Q: What does GAM give for Al1 B2 Ga2 P5 in R3m, No. 160 (R3m ordering, 29% unlike pairs) (remark: doubtful: it includes the strain energy of another functional's geometry)?
A: The relative energy vs. the R3m ordering with 14% heteroatomic pairs is 7.630 meV per atom.

Q: What does HSE06+D3 give for C4H12Br4CuN2 in C2/c, No. 15?
A: The maximum local spin moment is 0.561 Bohr magnetons.

Task: estimate the PBEsol+DMFT result for NbMoSi2C4 in P3m1.
Answer: largest persistent d-electron local moment in the paramagnet 0.177 Bohr magnetons, maximum instantaneous local moment of a d shell 1.741 Bohr magnetons and m*/m_band 1.118

Q: What does PET-MAD-S 1.6 (machine-learned potential) give for LaCu5 intermetallic in F-43m, No. 216?
A: The formation energy is -0.10 eV/atom.
In the lab, LaCu5 (P6/mmm) shows a formation enthalpy of -75.7 kJ/mol (298 K).

Task: estimate the DFT-LDA result for ScInS2 (scandium indium sulfide) in R3m, No. 160.
Answer: V/N 20.7 A^3/atom

Task: estimate the SevenNet-l3i5 (machine-learned potential) result for SrCaSe4 in Imma.
Answer: formation energy -1.29 eV/atom

Q: What does rev-vdW-DF2 give for Pt1 S2 Se2 W1 in Pm, No. 6?
A: The density of states N(E) averaged over approximately EF ± 0.2 eV is 0.603 states/eV per atom.

Task: estimate the HSE06 hybrid DFT result for C12H28NiP2Se4 in P21/c.
Answer: calculated lowest direct bandgap 3.055 eV

Q: What does MGGAC give for MnCo7 intermetallic in Fm-3m, No. 225 (biaxially strained by +2% in the (001) plane)?
A: The density of states N(E) averaged over approximately EF ± 0.2 eV is 0.553 states/eV per atom, the spin polarisation near the Fermi level is -52.95 % and the maximum local spin moment is 3.402 Bohr magnetons.

Q: What does RPA@PBEsol give for Co3Pd intermetallic in P-6m2, No. 187 (remark: doubtful: it includes the strain energy of another functional's geometry)?
A: The formation energy is 0.03 eV/atom.

Q: What does HSE06 hybrid DFT give for Hf2RuGe (hafnium ruthenium germanide) in P21/m, No. 11?
A: The formation energy is -0.74 eV/atom.

Q: What does MS2 give for V5Au7 intermetallic in C2/m, No. 12?
A: The density of states N(E) averaged over approximately EF ± 0.4 eV is 0.652 states/eV per atom, the spin polarisation near the Fermi level is 22.53 % and the maximum local spin moment is 1.986 Bohr magnetons.